DFT results

compound & space group & system & method & remark & result \\
\hline
3R-MoTe$_{2}$ & - & iron at the molybdenum position, doped with 25% iron & DFT (LDA) & - & net μ$_{spin}$ per cell 2 μB; maximum local spin moment 1.850 μB \\
minrecordite CaZnC$_{2}$O$_{6}$ & - & boron at the carbon position, on 1 of 8 sublattice sites & PW91 & - & net μ$_{spin}$ per cell 0.992 μB; maximum local spin moment 0.181 μB \\
Hf2ZrSi3N8 & P1 & neutral N vacancy (site 1 of 8), 28-atom cell & DFT-PBE & - & net μ$_{spin}$ per cell 0.999 μB; maximum local spin moment 0.100 μB \\
monoclinic ScNbO$_{4}$ & P2$_{1}$, #4 & neutral vacant oxygen site (next to 1 Nb), 24 atoms/cell & DFT-PBE & - & net μ$_{spin}$ per cell 1.999 μB \\
trigonal SnWS$_{3}$Se & P3m1, #156 & bromine at the selenium position, on 1 of 4 sublattice sites & PBE+D3(BJ) & doubtful & net μ$_{spin}$ per cell 0.314 μB; maximum local spin moment 0.068 μB \\
tetragonal ScGa$_{2}$AlN$_{4}$ & P$\bar{4}$2m, #111 & carbon at the nitrogen position, doped with 25% carbon & DFT-PBE & - & net μ$_{spin}$ per cell 1 μB; maximum local spin moment 0.223 μB \\
trigonal BiSbTe$_{2}$ & P3m1, #156 & neutral vacant antimony site (site 3 of 3), 36 atoms/cell & PBE+D3 & doubtful: the moment doesn't fit the electron count, so bands are partly filled on this k-mesh & net μ$_{spin}$ per cell 1.205 μB; maximum local spin moment 0.195 μB \\
monoclinic HfTi$_{2}$VO$_{8}$ & Pm, #6 & neutral vacant oxygen site (site 4 of 8), 24 atoms/cell & r2SCAN+D3(BJ) & - & net μ$_{spin}$ per cell 4 μB; maximum local spin moment 1.315 μB \\
tetragonal Cs$_{2}$IBr & I4/mmm, #139 & tellurium at the bromine position, doped at 1 in 8, biaxially strained by -0.8% in the (001) plane & AM05 & - & net μ$_{spin}$ per cell 1 μB; maximum local spin moment 0.396 μB \\
orthorhombic GeSiO$_{4}$ & Cmmm, #65 & silver at the silicon position, on 1 of 4 sublattice sites & DFT-PBEsol & doubtful: the moment doesn't fit the electron count, so bands are partly filled on this k-mesh & net μ$_{spin}$ per cell 0.500 μB; maximum local spin moment 0.179 μB \\
α-cristobalite SiO2 & P43212 & B substituting for Si, 12.5% B & DFT-PBEsol & - & net μ$_{spin}$ per cell 1 μB; maximum local spin moment 0.142 μB \\
ilmenite-type MgMnO$_{3}$ & - & zinc at the magnesium position, on 1 of 8 sublattice sites & DFT (LDA) & - & net μ$_{spin}$ per cell 0.001 μB; maximum local spin moment 2.573 μB \\
Mg3CdF8 & P2/m & neutral Mg vacancy (site 2 of 2), 24-atom cell & DFT (LDA) & - & net μ$_{spin}$ per cell 2 μB; maximum local spin moment 0.356 μB \\
orthorhombic Nb$_{2}$O$_{5}$ & Pbam, #55 & nitrogen at the oxygen position (site 3 of 3), on 1 of 20 sublattice sites & DFT-PBEsol & - & net μ$_{spin}$ per cell 1.004 μB; maximum local spin moment 0.462 μB \\
trigonal TiMoS$_{3}$Te & P3m1, #156 & neutral vacant sulfur site (site 1 of 3), 24 atoms/cell & DFT-r2SCAN & doubtful & net μ$_{spin}$ per cell 0.000 μB \\
CaCuF4 & I4/mcm & O substituting for F, 1 in 16 & DFT-PBE & - & net μ$_{spin}$ per cell 3 μB; maximum local spin moment 0.826 μB \\
Ge3Si3N8 & R3 & Al substituting for Si, 1 in 6 & AM05 & - & net μ$_{spin}$ per cell 1 μB; maximum local spin moment 0.096 μB \\
monoclinic CuCrO$_{2}$ & C2/m, #12 & scandium at the chromium position, on 1 of 8 sublattice sites & PBE+U & - & net μ$_{spin}$ per cell 3 μB; maximum local spin moment 2.793 μB \\
cubic ThO$_{2}$ & Fm$\bar{3}$m, #225 & hydrogen at the oxygen position, on 1 of 16 sublattice sites & DFT-r2SCAN & - & net μ$_{spin}$ per cell 1 μB; maximum local spin moment 0.048 μB \\
sulvanite-type Cu$_{3}$TaS$_{4}$ & P$\bar{4}$3m, #215 & bismuth at the sulfur position, on 1 of 16 sublattice sites & DFT-PBEsol & doubtful: the moment doesn't fit the electron count, so bands are partly filled on this k-mesh & net μ$_{spin}$ per cell 0.547 μB; maximum local spin moment 0.066 μB \\
trigonal ZrTiS$_{4}$ & P$\bar{3}$m1, #164 & neutral vacant sulfur site (next to 3 Zr), 24 atoms/cell & PBE+rVV10L & doubtful: the moment doesn't fit the electron count, so bands are partly filled on this k-mesh & net μ$_{spin}$ per cell 1.063 μB; maximum local spin moment 0.144 μB \\
orthorhombic PtNiF$_{4}$ & Cmmm, #65 & iron at the nickel position, on 1 of 4 sublattice sites & DFT (LDA) & doubtful: the moment doesn't fit the electron count, so bands are partly filled on this k-mesh & net μ$_{spin}$ per cell 3.149 μB; maximum local spin moment 3.675 μB \\
cotunnite (PbCl$_{2}$) & - & antimony at the lead position, doped with 25% antimony & DFT-r2SCAN & doubtful & net μ$_{spin}$ per cell 0.200 μB; maximum local spin moment 0.082 μB \\
MgZn2O3 & P-3m1 & neutral Zn vacancy, under +3% of biaxial strain in the (0001) plane ({111} on the underlying cubic axes), 24-atom cell & DFT-PBEsol & - & net μ$_{spin}$ per cell 2 μB; maximum local spin moment 0.251 μB \\
monoclinic MgZn$_{5}$S$_{3}$Te$_{3}$ & Pm, #6 & copper at the zinc position (site 2 of 5), on 1 of 10 sublattice sites & DFT (LDA) & doubtful & net μ$_{spin}$ per cell 0.468 μB; maximum local spin moment 0.106 μB \\
trigonal Ga$_{5}$AlP$_{6}$ & P3m1, #156 & neutral vacant phosphorus site (site 5 of 6), 48 atoms/cell & DFT-PBE & doubtful: the moment doesn't fit the electron count, so bands are partly filled on this k-mesh & net μ$_{spin}$ per cell 0.556 μB; maximum local spin moment 0.039 μB \\
rhombohedral La$_{2}$CrAlO$_{6}$ & R$\bar{3}$, #148 & neutral lanthanum antisite on the aluminum site, 40 atoms/cell & WC & - & net μ$_{spin}$ per cell 12 μB; maximum local spin moment 2.642 μB \\
Mg6S2Se3Te & P3m1 & Cl substituting for Se (site 1 of 3), 1 in 12 & DFT-PBEsol & doubtful: the moment doesn't fit the electron count, so bands are partly filled on this k-mesh & net μ$_{spin}$ per cell 0.556 μB; maximum local spin moment 0.014 μB \\
monoclinic Y$_{2}$TaNbO$_{8}$ & C2, #5 & nitrogen at the oxygen position (site 1 of 4), on 1 of 16 sublattice sites & r2SCAN+rVV10 & - & net μ$_{spin}$ per cell 1 μB; maximum local spin moment 0.582 μB \\
orthorhombic Li$_{2}$TaNbS$_{6}$ & Pmc2$_{1}$, #26 & tungsten at the tantalum position, on 1 of 4 sublattice sites & DFT-r2SCAN & doubtful & net μ$_{spin}$ per cell 0.154 μB; maximum local spin moment 0.091 μB \\
rhombohedral HgZnSeTe & R3m, #160 & bismuth at the tellurium position, on 1 of 7 sublattice sites & DFT-HSE06 & doubtful & net μ$_{spin}$ per cell 2.992 μB \\
monoclinic Mg$_{3}$ZnO$_{4}$ & C2/m, #12 & gold at the zinc position, on 1 of 4 sublattice sites & mBJ & - & net μ$_{spin}$ per cell 1 μB; maximum local spin moment 0.519 μB \\